{"formula": "one H2 molecule on free-standing graphene with a 21.8° tilt boundary of pentagons and heptagons", "xc": "rev-vdW-DF2 on r2SCAN+rVV10 geometries", "remark": "r2SCAN+rVV10 missed its lab check on the few such cases measured", "adsorption energy (in its physisorption well, negative if bound) [eV]": -0.057}
{"formula": "h-BN", "sg": "P63/mmc", "case": "Ir on B's site", "xc": "DD-RSH-CAM", "remark": "spin-orbit coupling matters here, and is left out; less sure for a partly filled d or f shell", "transition level above valence band (-1/-2) [eV]": 5.39, "transition level below conduction band (-1/-2) [eV]": 1.34, "transition level above valence band (-2/-3) [eV]": 5.95, "transition level below conduction band (-2/-3) [eV]": 0.78}
{"formula": "beta-Si3N4", "case": "titanium interstitial, lowest-energy configuration for each charge state", "xc": "HSE06", "remark": "the supercell may bias an open shell's anisotropy; not checked against measurements", "change in formation energy at a hydrostatic volume change of -1.5% (charge +1, Fermi level at the valence band top) [meV]": 68, "change in formation energy at a hydrostatic volume change of +1.5% (charge +1, Fermi level at the valence band top) [meV]": -65, "change in formation energy at -2% biaxial strain in the (001) plane (charge +1, Fermi level at the valence band top) [meV]": 167, "change in formation energy at +2% biaxial strain in the (001) plane (charge +1, Fermi level at the valence band top) [meV]": -126, "change in formation energy at -1% strain under uniaxial stress along [100] (charge +1, Fermi level at the valence band top) [meV]": 30, "change in formation energy at +1% strain under uniaxial stress along [100] (charge +1, Fermi level at the valence band top) [meV]": -13}
{"formula": "ScAg4", "sg": "I4/m", "case": "r2SCAN structure", "xc": "r2SCAN + Boltzmann transport with a constant mean free path", "remark": "this method missed its lab check; a component's sign depends on the scattering that is assumed", "ordinary weak-field Hall coefficient at 295 K (negative if electron-like) (field along a) [×10⁻¹⁰ m³/C]": 3.35, "ordinary weak-field Hall coefficient at 295 K (negative if electron-like) (field along c) [×10⁻¹⁰ m³/C]": 1.28, "ordinary weak-field Hall coefficient at 295 K (negative if electron-like) (averaged over directions) [×10⁻¹⁰ m³/C]": 2.66}